First-principles data

monoclinic ordered YSe₁.₅S₀.₅ (space group #7)
functional: r²SCAN
bulk modulus: 76 GPa

Ti2TaNb3 (space group P4mm)
functional: PBE
magnetic moment: 0.00 μB/atom

orthorhombic ordered FeSe₀.₅S₁.₅ (space group #31)
functional: r²SCAN+rVV10
formation energy: -0.49 eV/atom

delafossite copper scandium oxide (space group #166)
functional: r²SCAN
formation energy: -2.59 eV/atom

VTeS (space group C2/m), j: 0.32, double counting: fixed, kelvin: 600
functional: PBEsol+DMFT at 600 K with J = 0.32 eV and a fixed double counting, paramagnetic
paramagnet's gap by DMFT: 0.0 eV
mass enhancement by DMFT: 1.5
electronic heat capacity coefficient γ by DMFT, per formula unit: 9.8 mJ/(mol K²)
paramagnet's largest lasting local moment along one axis by DMFT: 0.4 μB
largest instantaneous local moment along one axis by DMFT: 1.76 μB

cubic Sr₂Pt (space group #225)
functional: r²SCAN
formation energy: -0.71 eV/atom

hexagonal Y₂Fe₃Si (space group #194)
functional: r²SCAN
formation energy: -0.27 eV/atom

tetragonal KNaIn₂Te₄ (space group #97)
functional: HSE06
calculated least direct gap: 1.77 eV

monoclinic Li₄VO₄F (space group #4)
functional: r²SCAN
magnetic moment: 0.00 μB/atom

rhombohedral RbLuO₂ (space group #166), element: Lu
functional: PET-MAD, harmonic, on a structure that the potential relaxed and DFT didn't
lowest optical phonon at Γ (negative if imaginary) by a learned potential: 70 cm⁻¹
highest phonon at Γ without the LO shift by a learned potential: 470 cm⁻¹
lowest phonon among the waves that double the cell (negative if imaginary) by a learned potential: 41 cm⁻¹
most imaginary phonon (negative, or 0 if there is none) by a learned potential: 0 cm⁻¹
top of the phonon spectrum by a learned potential: 509 cm⁻¹
mean phonon frequency by a learned potential: 235 cm⁻¹

orthorhombic Sc₃ZrAl₂Si₄ (space group #38)
functional: PBE
magnetic moment: 0.00 μB/atom

cubic sodium hydride (space group #225)
functional: r²SCAN
calculated band gap: 4.40 eV